With r²SCAN, we obtain for Cu$_{4}$Pd$_{8}$ScY$_{3}$ (#71) a calculated density of 8.904 g/cm³, a ⟨d$_{NN}$⟩ of 2.779 Å, a lattice parameter a of 5.887 Å, a unit-cell edge length b of 7.624 Å, a c lattice constant of 11.78 Å and an average distance between Sc and its 12 nearest neighbours of 2.813 Å. Calculations on Cr4AgZnTe2Se6 (R3m) with r²SCAN yield a calculated density of 5.834 g/cm³, a ⟨d$_{NN}$⟩ of 2.532 Å, a lattice parameter a of 7.646 Å, a c lattice constant of 18.72 Å, an average distance between Te and its 4 nearest neighbours of 2.695 Å and an average distance between Se and its 4 nearest neighbours of 2.547 Å. With r²SCAN, we obtain for La3Pt4ZnCd3 (Cm) a calculated density of 10.74 g/cm³, a ⟨d$_{NN}$⟩ of 2.795 Å, a lattice parameter a of 16.83 Å, a unit-cell edge length b of 4.166 Å, a c lattice constant of 7.957 Å and a conventional unit cell angle β of 117.6 °. With HSE06, we obtain for ordered CaAl$_{0.5}$Ga$_{0.5}$AsO (#8) a calculated density of 3.955 g/cm³, a ⟨d$_{NN}$⟩ of 2.097 Å, a lattice parameter a of 23.86 Å, a unit-cell edge length b of 3.900 Å, a c lattice constant of 6.752 Å and a conventional unit cell angle β of 106.4 °. Calculations on In$_{2}$Nb$_{3}$Hf (#1) with r²SCAN yield a calculated density of 9.661 g/cm³, a ⟨d$_{NN}$⟩ of 2.859 Å, a lattice parameter a of 5.894 Å, a unit-cell edge length b of 5.898 Å, a c lattice constant of 7.253 Å and an average distance between Nb and its 10 nearest neighbours of 2.982 Å. With r²SCAN, we obtain for ordered HgSn$_{0.5}$Ge$_{0.5}$P$_{2}$ (#82) a calculated density of 6.223 g/cm³, a ⟨d$_{NN}$⟩ of 2.421 Å, a lattice parameter a of 5.819 Å, a c lattice constant of 11.29 Å and an average distance between P and its 4 nearest neighbours of 2.498 Å. Calculations on WTi$_{2}$Hf$_{3}$ (#65) with r²SCAN yield a calculated density of 11.55 g/cm³, a ⟨d$_{NN}$⟩ of 2.843 Å, a lattice parameter a of 4.768 Å, a unit-cell edge length b of 14.80 Å, a c lattice constant of 3.320 Å and an average distance between Ti and its 12 nearest neighbours of 3.086 Å. With PBEsol, we obtain for Pt$_{4}$MoNb$_{5}$W$_{6}$ (#121) a calculated density of 15.94 g/cm³, a ⟨d$_{NN}$⟩ of 2.793 Å, a lattice parameter a of 5.710 Å, a c lattice constant of 15.62 Å, an average distance between Mo and its 12 nearest neighbours of 2.824 Å and an average distance between Nb and its 12 nearest neighbours of 2.828 Å. With HSE06, we obtain for ordered Ba$_{0.5}$Ca$_{1.5}$Ag$_{2}$SeTeF$_{2}$ (#107) a calculated density of 5.847 g/cm³, a ⟨d$_{NN}$⟩ of 2.608 Å, a lattice parameter a of 5.937 Å, a c lattice constant of 18.99 Å, an average distance between Ba and its 4 nearest neighbours of 2.694 Å and an average distance between Ca and its 4 nearest neighbours of 2.389 Å. With r²SCAN, we obtain for BaPbTa15O32 (R3) a calculated density of 9.493 g/cm³, a ⟨d$_{NN}$⟩ of 1.996 Å, a lattice parameter a of 7.799 Å, a c lattice constant of 35.57 Å, an average distance between Ba and its 12 nearest neighbours of 3.031 Å and an average distance between Pb and its 12 nearest neighbours of 3.069 Å. With HSE06, we obtain for SnCaBaAsP (#36) a calculated density of 4.522 g/cm³, a ⟨d$_{NN}$⟩ of 2.838 Å, a lattice parameter a of 4.064 Å, a unit-cell edge length b of 17.65 Å, a c lattice constant of 8.232 Å and an average distance between As and its 3 nearest neighbours of 2.865 Å. Calculations on ordered Zr$_{2.5}$Ti$_{1.5}$CoAg$_{3}$ (#107) with r²SCAN yield a calculated density of 7.868 g/cm³, a ⟨d$_{NN}$⟩ of 2.839 Å, a lattice parameter a of 4.271 Å, a c lattice constant of 31.59 Å, an average distance between Ti and its 12 nearest neighbours of 2.923 Å and an average distance between Zr and its 12 nearest neighbours of 2.966 Å. Calculations on AuAg$_{3}$Ti$_{3}$ (#63) with PBEsol yield a calculated density of 9.598 g/cm³, a ⟨d$_{NN}$⟩ of 2.750 Å, a lattice parameter a of 4.683 Å, a unit-cell edge length b of 20.96 Å, a c lattice constant of 4.683 Å and an average distance between Au and its 10 nearest neighbours of 2.813 Å. Calculations on Mg2Y2Pd8SnPb3 (Cm) with r²SCAN yield a calculated density of 10.03 g/cm³, a ⟨d$_{NN}$⟩ of 2.782 Å, a lattice parameter a of 15.84 Å, a unit-cell edge length b of 4.715 Å, a c lattice constant of 8.187 Å and a conventional unit cell angle β of 100.1 °. Calculations on Cs$_{3}$FrH$_{4}$O$_{4}$ (#1) with HSE06 yield a calculated density of 4.827 g/cm³, a ⟨d$_{NN}$⟩ of 1.657 Å, a lattice parameter a of 6.302 Å, a unit-cell edge length b of 6.343 Å, a c lattice constant of 6.345 Å and an average distance between Fr and its 11 nearest neighbours of 3.242 Å. Calculations on InGa2Al2B3P8 (P2) with r²SCAN yield a calculated density of 3.517 g/cm³, a ⟨d$_{NN}$⟩ of 2.147 Å, a lattice parameter a of 5.116 Å, a unit-cell edge length b of 10.61 Å, a c lattice constant of 5.119 Å and a conventional unit cell angle β of 90.02 °. Calculations on MoZrTi$_{2}$Se$_{3}$S$_{5}$ (#8) with r2SCAN+rVV10 yield a calculated density of 4.454 g/cm³, a ⟨d$_{NN}$⟩ of 2.474 Å, a lattice parameter a of 11.92 Å, a unit-cell edge length b of 7.006 Å, a c lattice constant of 6.074 Å and a conventional unit cell angle β of 90.94 °. With HSE06, we obtain for MgCa$_{2}$Te$_{3}$ (#71) a calculated density of 4.439 g/cm³, a ⟨d$_{NN}$⟩ of 3.061 Å, a lattice parameter a of 4.391 Å, a unit-cell edge length b of 6.287 Å, a c lattice constant of 13.21 Å and an average distance between Te and its 6 nearest neighbours of 3.122 Å. Calculations on AuCuGe4P4 (P2/c) with r²SCAN yield a calculated density of 6.002 g/cm³, a ⟨d$_{NN}$⟩ of 2.329 Å, a lattice parameter a of 6.529 Å, a unit-cell edge length b of 3.770 Å, a c lattice constant of 16.42 Å and a conventional unit cell angle β of 112.5 °. Calculations on Ga$_{4}$P$_{3}$Bi (#215) with r²SCAN yield a calculated density of 5.295 g/cm³, a ⟨d$_{NN}$⟩ of 2.433 Å, a lattice parameter a of 5.669 Å and an average distance between P and its 4 nearest neighbours of 2.409 Å. Calculations on Ca$_{2}$SOCl$_{2}$ (#5) with HSE06+D3 yield a calculated density of 2.385 g/cm³, a ⟨d$_{NN}$⟩ of 2.230 Å, a nearest-neighbor distance averaged over O atoms of 1.663 Å and a nearest-neighbor distance averaged over S atoms of 1.663 Å. Calculations on In3GaSbAs3 (Pm) with PBEsol yield a calculated density of 5.718 g/cm³, a ⟨d$_{NN}$⟩ of 2.592 Å, a lattice parameter a of 6.881 Å, a unit-cell edge length b of 4.328 Å, a c lattice constant of 7.425 Å and a conventional unit cell angle β of 92.44 °. With PBEsol, we obtain for BiIrSrBaO$_{6}$ (#1) a calculated density of 8.225 g/cm³, a ⟨d$_{NN}$⟩ of 2.124 Å, a lattice parameter a of 5.816 Å, a unit-cell edge length b of 5.861 Å, a c lattice constant of 5.902 Å and an average distance between Ba and its 12 nearest neighbours of 2.982 Å. With PBEsol, we obtain for Al$_{5}$Cr$_{2}$V$_{2}$ (#71) a calculated density of 4.567 g/cm³, a ⟨d$_{NN}$⟩ of 2.582 Å, a lattice parameter a of 3.691 Å, a unit-cell edge length b of 8.114 Å, a c lattice constant of 8.275 Å and an average distance between V and its 12 nearest neighbours of 2.685 Å. With HSE06, we obtain for InAl3SbAs3 (P1) a calculated density of 4.374 g/cm³, a ⟨d$_{NN}$⟩ of 2.505 Å, a lattice parameter a of 7.230 Å, a unit-cell edge length b of 8.349 Å, a c lattice constant of 8.349 Å and an average distance between Sb and its 4 nearest neighbours of 2.650 Å. Calculations on ordered In$_{0.6}$Ga$_{0.4}$As$_{0.4}$Sb$_{0.6}$ (#5) with r²SCAN yield a calculated density of 5.559 g/cm³, a ⟨d$_{NN}$⟩ of 2.580 Å, a lattice parameter a of 13.86 Å, a unit-cell edge length b of 6.217 Å, a c lattice constant of 9.767 Å and a conventional unit cell angle β of 134.8 °. Calculations on GaHg$_{2}$CuTe$_{2}$S$_{2}$ (#5) with r²SCAN yield a calculated density of 6.710 g/cm³, a ⟨d$_{NN}$⟩ of 2.457 Å, a lattice parameter a of 13.47 Å, a unit-cell edge length b of 5.929 Å, a c lattice constant of 5.857 Å and a conventional unit cell angle β of 115.4 °. With r²SCAN, we obtain for Mo$_{4}$MgCa$_{3}$O$_{16}$ (#5) a calculated density of 4.398 g/cm³, a ⟨d$_{NN}$⟩ of 1.885 Å, a lattice parameter a of 10.07 Å, a unit-cell edge length b of 11.51 Å, a c lattice constant of 7.000 Å and a conventional unit cell angle β of 133.2 °. Calculations on ordered Ag$_{2}$CdGeSe$_{0.5}$S$_{0.5}$Te$_{3}$ (#6) with r²SCAN yield a calculated density of 5.755 g/cm³, a ⟨d$_{NN}$⟩ of 2.565 Å, a lattice parameter a of 7.611 Å, a unit-cell edge length b of 8.886 Å, a c lattice constant of 7.643 Å and a conventional unit cell angle β of 110.5 °. Calculations on NaLi3Po4Se4S4 (C222) with PBEsol yield a calculated density of 5.849 g/cm³, a ⟨d$_{NN}$⟩ of 2.773 Å, a lattice parameter a of 8.204 Å, a unit-cell edge length b of 11.21 Å, a c lattice constant of 8.171 Å and an average distance between Na and its 6 nearest neighbours of 2.963 Å. Calculations on W2Co2NiRh (C2) with r²SCAN yield a calculated density of 14.16 g/cm³, a ⟨d$_{NN}$⟩ of 2.572 Å, a lattice parameter a of 4.483 Å, a unit-cell edge length b of 7.923 Å, a c lattice constant of 4.478 Å and a conventional unit cell angle β of 107.4 °. With r²SCAN, we obtain for AuNi$_{2}$Zr$_{2}$ (#127) a calculated density of 10.16 g/cm³, a ⟨d$_{NN}$⟩ of 2.574 Å, a lattice parameter a of 6.986 Å, a c lattice constant of 3.327 Å and an average distance between Zr and its 6 nearest neighbours of 2.657 Å.